First-principles data

r²SCAN ΔSCF on r²SCAN+rVV10 geometries gives a C atom (bonded to 3 H and Al, and to Ru of the surface; one of 2 alike) of intact adsorbed AlMe2(OiPr) on bare Ru(0001) (coverage 0.99 per nm²) (remark: its lab check passed, but had no case like this; at best metastable, as a reacted form is lower) a C 1s core-level binding energy relative to E_F (calibrated against one experimental peak) of 283.46 eV. r2SCAN gives Cu [Fm-3m] (under [221] uniaxial tensile stress) a smallest copper–copper separation at maximum stress between atoms that were neighbours at zero strain of 2.49 angstrom and a length of the longest original Cu–Cu bond at the stress maximum of 2.70 angstrom. HSE06 predicts that Cu on Zn's site in wurtzite ZnO [P63mc] (charge +1, spin 1, about C1 symmetry, nucleus: O with 1 Cu at 1.89 Å and 3 Zn at 2.03 to 2.04 Å, 1.89 Å from the atom with the most spin, mean of 2 alike) has an integrated p spin density inside the atomic PAW sphere of 0.229 electrons. r2SCAN predicts that wurtzite-type AlN with chromium substituted on 16.7% of the cation sites (fully relaxed, single Al40Cr8N48 SQS) (remark: the same calculation in r2SCAN+rVV10 missed its lab check; the gap is narrow, which makes responses unsure) has an ε_∞ perpendicular to c of 6.35 and an ε_∞,∥ of 7.33. rev-vdW-DF2 gives adsorbed SiH3Cl on the Si-terminated (011) surface of MnP-type RhSi (axis convention b < a < c) (remark: this method missed its lab check; some starts fell apart, so it may be short-lived) an adsorption energy, with more negative values meaning stronger binding of -0.61 eV and a reaction energy to form it from the gases SiH4, HCl and H2 of -1.37 eV. RPBE on rescaled rev-vdW-DF2 geometries gives Si-terminated Mo3Si(110) with one Si atom in the surface plane replaced by F (fluorine relaxes away from the ideal site) (remark: the same calculation in rev-vdW-DF2 missed its lab check on pure metals) an energy to replace one silicon atom with fluorine, referred to gaseous HF less half a molecule of H2 and to solid silicon of 1.41 eV and an energy of segregation from the corresponding site 3.2 Å deep to this site (negative if favorable) of -3.79 eV. PW6B95-D3(BJ)//ωB97X-D3(BJ) gives the gas-phase oxidative addition CoCp(CO) + CH3CH2I → Co(C2H5)CpI(CO) (remark: the same calculation in ωB97M-V missed its lab check on transition metals' reaction enthalpies) a Δ_rH(298 K) of -68.2 kJ/mol. rev-vdW-DF2 gives SiCl adsorbed on Ir(111) (1.03 nm² surface supercell) a work function at an adsorbate density of 3.9 nm⁻² of 5.25 eV, a mean Bader partial charge summed over each adsorbate, at 3.9 adsorbates per square nanometer of 1.08 e, a work function at an adsorbate density of 4.8 nm⁻² of 5.19 eV, a mean Bader partial charge summed over each adsorbate, at 4.8 adsorbates per square nanometer of 1.07 e, a work function at an adsorbate density of 6.8 nm⁻² of 5.03 eV and a mean Bader partial charge summed over each adsorbate, at 6.8 adsorbates per square nanometer of 1.06 e. scalar-relativistic r²SCAN predicts that a free pair of neutral aluminum and chlorine atoms (energetically most favorable electronic state identified) has an energy of the next electron configuration found above the lowest at 0.3 Å separation of 0.20 eV, an energy of the next electron configuration found above the lowest at 0.35 Å separation of 0.15 eV, an energy of the next electron configuration found above the lowest at 0.6 Å separation of 0.02 eV and an energy of the next electron configuration found above the lowest at 0.7 Å separation of 0.99 eV. rev-vdW-DF2 gives MeSH adsorbed on bare NiAl(110) (coverage 1.08 per nm², intact) (remark: the same calculation in r2SCAN+rVV10 missed its lab check) an E_ad (negative values indicate attraction to the surface) of -0.67 eV. r²SCAN+rVV10 predicts that the reaction N-H* + Hf(NMe2)4 → N-Hf(NMe2)3* + HNMe2 (Hf(NMe2)4 = tetrakis(dimethylamido)hafnium) on amorphous Si3N4 with 4.3 NH2 and 4.3 NH per 100 Å² of surface (1.16 nm² surface unit cell) (remark: this method missed its lab check on barriers; crowded by its periodic images; its edge-sharing tetrahedra may be unusually reactive; one patch of a glass that a learned potential made; the adsorbed molecule has a nearly broken bond; the slab has a lower form) has an activation barrier from the adsorbed state of 0.34 eV. PBE0-D3(BJ)//ωB97X-D3(BJ) predicts that the gas-phase dissociation Ga(SiMe3)Cl2 → GaCl2 + SiMe3 (remark: not checked against measurements) has a bond cleavage energy at 0 K of 3.06 eV. r2SCAN predicts that an H atom (neighbours Ga at 1.64 Å (which has 4 O), In at 2.14 Å (5 O); nearest O at 2.49 and 2.56 Å) at an O vacancy holding one H (charge 0; as H on metal; the missing O was bonded to 1 In and 2 Ga; nearest metals In at 1.6 Å, Ga at 2.0 Å, Ga at 2.7 Å, Ga at 3.5 Å and In at 3.7 Å) in a-In-Ga-O (cation ratio In:Ga = 1:1) (remark: a learned potential made the glass; this form is never the stable one in HSE06) has a s-orbital spin population in the atom's PAW sphere of 0.004 electrons. rev-vdW-DF2 gives F-precovered Mo(110) (10.7 F per nm²) with adsorbed NH3 (1.12 nm² surface supercell) (remark: the layer has a lower arrangement that the search missed) a d_min(N–Mo), adsorbate N to surface Mo of 2.29 angstrom and a longest N-H bond length in the adsorbate of 1.03 angstrom. r2SCAN gives Ru interstitial at the Lomer dislocation in Si [Fd-3m] (Burgers vector 1/2⟨110⟩, line along ⟨110⟩, glide plane (001), core structure: 5/7 ring, one defect per 15.4 Å of line) (remark: this method missed its lab check; the crystal between the cell's cores is strongly sheared) an E_b to the dislocation (q = 0, E_b > 0 attractive) of 0.43 eV and an E_b to the dislocation (q = -1, E_b > 0 attractive) of 0.88 eV. r2SCAN predicts that polar orthorhombic (Pca21) Hf0.5Zr0.5O2 with Lu on 6.25% of the cation sites and compensating vacancies on 1.56% of the O sites ((111)-oriented film at 0% biaxial strain, single Hf15Zr15Lu2O63 special quasirandom structure) (remark: not checked against measurements) has a mean static relative permittivity at constant strain of 23.3, an out-of-plane static relative permittivity of the film, strain-clamped of 22.9, an orientationally averaged ε_∞ of 4.80, a static dielectric constant along the long a axis at fixed strain of 20.2, a static dielectric tensor component ε_22 at constant strain of 24.8 and a static dielectric constant parallel to the polarization axis c at constant strain of 24.9.